DFT results

## O monovacancy near the interface of ZnO(11-20) capped with amorphous Al2O3, 3.8 Å into the ZnO from interface 1, total charge +2, reaction: H in the O vacancy + H on a nearby anion → the vacancy + H2
HSE06 + transition-state theory with a kT/h prefactor results
remark: one path at one site in one model; not checked against measurements
log10(k_f/s⁻¹) with zero-point energy correction at 125 °C: -13.7
log10(k_f/s⁻¹) with zero-point energy correction at 400 °C: -2.6
base-10 logarithm of the reverse rate constant (s⁻¹) including zero-point energy at 125 °C: 6.4
base-10 logarithm of the reverse rate constant (s⁻¹) including zero-point energy at 400 °C: 9.3

## an O dangling bond (backed by one Si) near the interface of SiO2 on Si(110), 5.7 Å into the amorphous SiO2 from interface 1, total charge 0, reaction: O-H → bare O + H on a nearby anion
HISS + transition-state theory with a kT/h prefactor results
remark: one path at one site in one model; not checked against measurements
log10(k_f/s⁻¹) with zero-point energy correction at 125 °C: -20.4
log10(k_f/s⁻¹) with zero-point energy correction at 400 °C: -6.5

## near-interface O dangling bond backed by a single Si, SiO2 on Si0.75Ge0.25(110) strained to Si, 5.7 Å into the amorphous SiO2 from interface 1, total charge 0, reaction: O-H + H′2 → O-H′ + HH′
HISS + transition-state theory with a kT/h prefactor results
remark: one path at one site in one model; the same calculation in HSE06 missed its lab check
log10(k_f/s⁻¹) with zero-point energy correction at 125 °C: -24.5
log10(k_f/s⁻¹) with zero-point energy correction at 400 °C: -9.0
base-10 logarithm of the reverse rate constant (s⁻¹) including zero-point energy at 125 °C: -24.5
base-10 logarithm of the reverse rate constant (s⁻¹) including zero-point energy at 400 °C: -9.0

## O vacancy near the interface of monoclinic HfO2(001) on amorphous SiO2, 6.0 Å into the amorphous SiO2 from interface 1, total charge 0, reaction: Si-Si + NH3 → Si-NH2 + H-Si
r2SCAN + transition-state theory with a kT/h prefactor results
remark: one path at one site in one model; not checked against measurements
log10(k_f/s⁻¹) with zero-point energy correction at 125 °C: -9.4
log10(k_f/s⁻¹) with zero-point energy correction at 400 °C: -0.1
base-10 logarithm of the reverse rate constant (s⁻¹) including zero-point energy at 125 °C: -14.8
base-10 logarithm of the reverse rate constant (s⁻¹) including zero-point energy at 400 °C: -3.2